First-principles data

Q: What does r2SCAN meta-GGA give for CsHgInF$_{6}$ (Imma)?
A: The EFG V$_{zz}$ (Hg) is 22.9 ×10²¹ V/m² and the EFG asymmetry parameter η at the Hg site is 0.51.

Task: estimate the r2SCAN with spin–orbit coupling result for Sc$_{2}$MnFe$_{2}$ (Pmmn).
Answer: m$_{orb}$(Mn) for M ∥ b 0.012 Bohr magnetons, m$_{orb}$(Fe) for M ∥ b 0.047 Bohr magnetons, orbital moment per Sc atom (M ∥ c) -0.004 Bohr magnetons, orbital moment per Mn atom (M ∥ c) 0.003 Bohr magnetons and orbital moment per Fe atom (M ∥ c) 0.048 Bohr magnetons

Task: estimate the r2SCAN meta-GGA result for Y$_{2}$PtS (R$\bar{3}$m).
Answer: DOS(E$_{F}$) 0.56 per eV per atom and γ$_{bare}$ 5.24 mJ/(mol K²)

Q: What does r2SCAN meta-GGA give for Rb$_{6}$CuF$_{12}$ (R$\bar{3}$)?
A: The Cu local moment is -1.22 Bohr magnetons.

Q: What does r2SCAN meta-GGA give for Co$_{5}$Al$_{4}$Si (P4/mmm)?
A: The lowest bulk plasmon energy is 20.85 eV and the width of the energy range where the principal components of Re ε differ in sign is 0.00 eV.

Task: estimate the r2SCAN with spin–orbit coupling result for BaFeP (P4/nmm).
Answer: magnetic anisotropy energy density 0.38 MJ/m³ and magneto-crystalline anisotropy energy E$_{MCA}$ 0.18 meV per magnetic atom

Q: What does r2SCAN with spin–orbit coupling give for Ni3Rh2 (Immm)?
A: The magnetic anisotropy energy density is 2.91 MJ/m³, the magneto-crystalline anisotropy energy E$_{MCA}$ is 0.22 meV per magnetic atom, the magnetic anisotropy field H$_{K}$ is 8.2 T, the hardness parameter κ is 2.15 and the upper bound on (BH)_max is 157 kJ/m³.

Q: What does r2SCAN with HSE06 band edges give for Sb$_{\mathrm{Ge}}$ in SrAl$_{2}$GeO$_{6}$ (C2/c) (in the growth that favours it most)?
A: The formation energy (E$_{F}$ = E$_{g}$/2) is 1.38 eV.

Task: estimate the r2SCAN meta-GGA result for Ba$_{3}$FeSn$_{2}$O$_{9}$ (P$\bar{3}$m1).
Answer: stiffness constant D in the magnon dispersion E = Dq² 206 meV Å² and A$_{exch}$ 1.6 pJ/m

Task: estimate the HSE06 hybrid DFT result for La$_{\mathrm{W}}$ in 2H-tungsten disulfide (P6$_{3}$/mmc) (remark: further charges may be stable).
Answer: (0/−) defect level above the top of the valence band 0.35 eV, (0/−) defect level below the bottom of the conduction band 1.19 eV, (−/2−) defect level above the top of the valence band 0.75 eV and (−/2−) defect level below the bottom of the conduction band 0.80 eV

Task: estimate the HSE06 with spin–orbit coupling result for holes in the valence band of GaC$_{4}$N$_{2}$H$_{4}$Cl$_{3}$ (C2/c).
Answer: maximum PF/τ at 300 K 15 ×10¹⁰ W/(m K² s), maximum PF/τ at 600 K 17 ×10¹⁰ W/(m K² s) and maximum PF/τ at 900 K 16 ×10¹⁰ W/(m K² s)

Q: What does r2SCAN meta-GGA give for YAsS (P4/nmm)?
A: The fraction of daylight transmitted by a 10-nm-thick film is 57 %.

Q: What does r2SCAN meta-GGA give for the 193Ir Mössbauer spectrum of Ba2Cu2IrO6 (C2/m)?
A: The Mössbauer quadrupole splitting of iridium is -0.85 mm/s, the EFG V$_{zz}$ (Ir) is -5.25 ×10²¹ V/m² and the EFG asymmetry parameter η at the Ir site is 0.58.

Q: What does r2SCAN with spin–orbit coupling give for Mn2Ru4GaGe (R-3m)?
A: The orbital moment per Mn atom (M ∥ c) is 0.033 Bohr magnetons.

Q: What does r2SCAN with spin–orbit coupling give for Lu$_{2}$MoO$_{6}$ (C2/c)?
A: The intrinsic thermopower at 900 K is 867 uV/K.

Task: estimate the r2SCAN meta-GGA result for Ta$_{2}$Ru (I4/mmm).
Answer: universal anisotropy index A^U 0.48

Task: estimate the r2SCAN meta-GGA result for neutral Va$_{\mathrm{Zr}}$ in Zr$_{2}$V$_{2}$C$_{3}$ (C2/m) (Zr-rich).
Answer: formation energy of the unrelaxed defect 6.91 eV

Task: estimate the r2SCAN meta-GGA result for scheelite-type potassium pertechnetate (I4$_{1}$/a) (at 300 K).
Answer: median mean free path of heat-carrying phonons 5.9 nm and median speed of heat-carrying phonons 1.7 km s⁻¹

Task: estimate the HSE06 hybrid DFT result for Pb$_{\mathrm{Te}}$ in altaite (lead telluride).
Answer: ZPL energy for electron capture by the -1 charge state 0.62 eV, structural relaxation energy after a defect of charge -1 captures an electron 0.11 eV, E$_{em}$ (radiative e⁻ capture, initial charge -1) 0.51 eV and PL FWHM (300 K, electron capture, initial charge -1) 0.17 eV

Task: estimate the r2SCAN meta-GGA result for Ba$_{7}$Bi(BO$_{3}$)$_{6}$ (R$\bar{3}$).
Answer: valence-band hole effective mass within the ab plane 25 m₀ and hole mass parallel to the c-axis 18 m₀

Task: estimate the r2SCAN+rVV10 result for 1T-niobium diselenide.
Answer: fraction of daylight transmitted by a 10-nm-thick film 58 %

Q: What does r2SCAN meta-GGA give for Ra$_{2}$AmTaO$_{6}$ (R$\bar{3}$)?
A: The energy above the hull (EAH) is 0.0 meV/atom, the cohesive energy is 6.22 eV atom⁻¹, the ρ$_{calc}$ is 9.93 g/cm^3 and the heat of formation with spin-orbit effects included is -3.218 eV atom⁻¹.

Q: What does r2SCAN meta-GGA give for LaY$_{2}$Mg$_{2}$ (Cmcm)?
A: The (ρλ)_max (worst transport axis) is 94.1 ×10⁻¹⁶ Ω m².

Q: What does r2SCAN with HSE06 band edges give for v$_{\mathrm{O}}$ in trigonal lithium niobate (in the growth that favours it most) (remark: further charges may be stable)?
A: The formation energy (E$_{F}$ = E$_{g}$/2) is -0.85 eV.

Task: estimate the r2SCAN meta-GGA result for Na$_{3}$Gd(CO$_{3}$)$_{3}$ (Ama2).
Answer: rms vibrational amplitude of sodium along a single axis at T = 298 K 0.122 Å, rms vibrational amplitude of gadolinium along a single axis at T = 298 K 0.075 Å, rms vibrational amplitude of carbon along a single axis at T = 298 K 0.094 Å and rms vibrational amplitude of oxygen along a single axis at T = 298 K 0.117 Å

Q: What does r2SCAN with HSE06 band edges give for W$_{\mathrm{Nb}}$ in BaNbSbO$_{6}$ (P$\bar{3}$1c) (in the growth that favours it most)?
A: The E$_{form}$ at the VBM (q = +1) is -2.59 eV, the E$_{form}$ at the VBM (q = 0) is 0.81 eV and the E$_{form}$ at the VBM (q = -1) is 4.71 eV.

Task: estimate the r2SCAN+rVV10 with HSE06 band edges result for a tetragonal bismuth oxyselenide (101)/monoclinic lutetium niobate (010) heterostructure.
Answer: ΔE$_{c}$ (Bi$_{2}$O$_{2}$Se relative to LuNbO$_{4}$) -0.61 eV

Task: estimate the r2SCAN meta-GGA result for Ba5Ag2Sn (I4/mcm).
Answer: total magnetic moment per atom 0.0 μ_B/atom

Q: What does HSE06 with spin–orbit coupling give for electron transport in BiInS$_{2}$ (C2/c)?
A: The Seebeck coefficient S at T = 300 K and doping concentration 1e+18 cm⁻³ is -1 uV/K, the Seebeck coefficient S at T = 300 K and doping concentration 1e+19 cm⁻³ is -1 uV/K, the Seebeck coefficient S at T = 300 K and doping concentration 1e+20 cm⁻³ is -1 uV/K and the Seebeck coefficient S at T = 300 K and doping concentration 1e+21 cm⁻³ is 0 uV/K.

Task: estimate the r2SCAN meta-GGA result for Sc$_{3}$Ir (Pnma).
Answer: EFG V$_{zz}$ (Ir) -21.9 ×10²¹ V/m², EFG asymmetry parameter η at the Ir site 0.99, magnitude of the Ir quadrupole coupling constant 433 MHz and position of the highest-frequency peak in the iridium NQR spectrum 249 MHz

Q: What does r2SCAN with HSE06 band edges give for Nb$_{\mathrm{Ti}}$ in TiSn$_{3}$O$_{8}$ (Immm) (in the growth that favours it most) (remark: further charges may be stable)?
A: The formation energy (E$_{F}$ = E$_{g}$/2) is -0.95 eV.

Q: What does r2SCAN meta-GGA give for CeYPt2 (Amm2)?
A: The EFG asymmetry parameter η at the Y site is 0.34.